{"compound": "Y3Bi2As", "space_group": "No. 164", "method": "r²SCAN+rVV10", "atomic volume [Å³ per atom]": 28.7}
{"compound": "SrMgCu", "space_group": "No. 12", "method": "r2SCAN meta-GGA", "average Bader charge of Sr [e]": 1.23, "average Bader charge of Mg [e]": 0.33, "average Bader charge of Cu [e]": -1.57}
{"compound": "CaYCu2Si2", "space_group": "P-3m1", "method": "r2SCAN meta-GGA", "worst-axis resistivity scaling figure of merit ρ0 × λ [×10⁻¹⁶ Ω m²]": 830}
{"compound": "CsKPb2As2", "space_group": "No. 156", "method": "r²SCAN+rVV10", "ab-plane hole mass [mₑ]": 0.56, "effective hole mass along the crystallographic c axis [mₑ]": 0.33}